DFT results

Compound; Case; Theory; Remark; ΔEr averaged over coverage from 0 to this value [eV]
otherwise bare NiSi(010) slab (Pnma, with b the smallest lattice parameter) carrying 3.5 Br adatoms per nm²; reaction HBr(g) → Br(surface) + 1/2 H2(g), 1.13 nm² cell; RPBE//r2SCAN+rVV10; "not checked against measurements; a rebuilt layer, which a real surface needn't reach; the starting surface has a lower form"; -1.05